At the r²SCAN level, Ti3Se (space group Cmcm, #63) shows a bulk modulus of 135 GPa.
At the r2SCAN+rVV10 level, PdF2 (space group P21/c, #14) shows a bulk modulus of 40 GPa.
At the r²SCAN level, Al8Sc3Y (space group R3m, #160) shows a bulk modulus of 92 GPa.
According to r²SCAN, MgZnAl (space group P-62m) has a bulk modulus of 68 GPa.
At the r²SCAN level, Rh3Sr2 (space group Cmce, #64) shows a bulk modulus of 77 GPa.
At the r²SCAN level, Ni2BaGe (space group Pmmn, #59) shows a bulk modulus of 66 GPa.
According to r²SCAN, LaHf2Sn (space group Cmcm) has a bulk modulus of 74 GPa.
According to r²SCAN, Cu2(CH4N2S)(CN)2 (space group P21, #4) has a bulk modulus of 22 GPa.